Simulation summary

Compound	Space group	Case	Theory	Result
Nb3Mo3AgAl	R3	-	DFT-PBEsol	density of electronic states g(E) within roughly 0.4 eV on either side of the Fermi level 1.077 states/eV per atom; Voigt–Reuss–Hill shear modulus 78.88 GPa; E_Hill 209.7 GPa; elastic tensor component C11 304.1 GPa; elastic tensor component C12 142.1 GPa; elastic tensor component C13 166.6 GPa
CuRhAl3	P3m1	-	LAK	density of electronic states g(E) within roughly 0.4 eV on either side of the Fermi level 0.220 states/eV per atom
Y8C3N	R-3m	N_C[0], 24-atom simulation cell	DFT (LDA)	density of electronic states g(E) within roughly 0.4 eV on either side of the Fermi level 0.825 states/eV per atom
TiCuAl4	I4/mmm	W_Ti, substitution level 1/4	mBEEF	density of electronic states g(E) within roughly 0.4 eV on either side of the Fermi level 0.544 states/eV per atom
TiNiGe	P31m	V_Ge[0] (next to 3 Ni and 6 Ti), 27-atom simulation cell	AM05	density of electronic states g(E) within roughly 0.4 eV on either side of the Fermi level 0.846 states/eV per atom
PtPd2Ni9	P4/mmm	-	DFT-PBEsol	density of electronic states g(E) within roughly 0.4 eV on either side of the Fermi level 1.490 states/eV per atom; spin polarization near the Fermi level -59.23 %; highest spin moment of any atom 0.730 Bohr magnetons
Y2HfN3	I4/mmm	Ta substituting for Y, 1 in 10	DFT (r2SCAN)	density of electronic states g(E) within roughly 0.4 eV on either side of the Fermi level 0.199 states/eV per atom
NbIr7	Fm-3m	V_Nb[0], 32-atom simulation cell	hybrid DFT (HSE06)	density of electronic states g(E) within roughly 0.4 eV on either side of the Fermi level 0.580 states/eV per atom
Ba7Al10	R-3m	Zn_Al (site 2 of 3), substitution level 1/20	BEEF-vdW	density of electronic states g(E) within roughly 0.4 eV on either side of the Fermi level 0.514 states/eV per atom
Pt3NiCuAl7	Amm2	V_Al[0] (site 3 of 5), 24-atom simulation cell	HSEsol	density of electronic states g(E) within roughly 0.4 eV on either side of the Fermi level 0.362 states/eV per atom
padmaite (PdBiSe)	-	Pd_Se[0], 24-atom simulation cell	HISS	density of electronic states g(E) within roughly 0.4 eV on either side of the Fermi level 0.308 states/eV per atom
HfZrTi3N5	I4mm	V_Ti[0] (site 1 of 3), 50-atom simulation cell	hybrid DFT (HSE06)	density of electronic states g(E) within roughly 0.4 eV on either side of the Fermi level 0.287 states/eV per atom